Simulation summary

Mg6SbAsN2 (space group P4/mmm)
functional: a calculation of effective masses (r²SCAN on HSE06's structure, without spin-orbit coupling)
maximum eigenvalue of the hole effective-mass tensor: 0.82 mₑ
splitting between the top two valence bands at the VBM: 0.00 eV
smallest separation ΔE<sub>min</sub> to the next band for near-edge hole states: 0.00 eV
direction-averaged effective mass of electrons or holes, whichever is heavier (r2SCAN): 0.44 mₑ